DFT results

Compound & Symmetry & System & Functional & Result \\
\hline
monoclinic Al$_{3}$BNP$_{3}$ & No. 8 & under biaxial strain of +2% in the (010) plane & r2SCAN meta-GGA & lattice constant a 11.91 Å; lattice constant b 3.468 Å; lattice constant c 6.295 Å; density 2.569 g/cm³; mean distance to the nearest neighbour 2.005 Å; shortest distance from B to its first shell of neighbours 1.641 Å \\
cubic Ca-La-Au-Ga compound CaLaAuGa & No. 216 & - & SCAN+rVV10 & density of states within about 0.4 eV of the Fermi level 0.595 states/eV per atom \\